First-principles data

| Formula | Space group | System | Theory | Remark | Highest Γ-point phonon frequency [cm-1] |
|---|---|---|---|---|---|
| Cu2 Rb1 S4 V1 | Ama2 | +2.25% shear deformation between [100] and [010] | HSE06 | without LO-TO splitting | 495 |
| MgCd7S8 | P3m1 | - | PBEsol | without LO-TO splitting | 332 |
| Ba4CaTe5 | I4/mmm | - | PBE0 | without LO-TO splitting | 165 |
| Al2 Ga1 N3 | I4/mmm | at a pressure of 10 GPa | r2SCAN | without LO-TO splitting | 774 |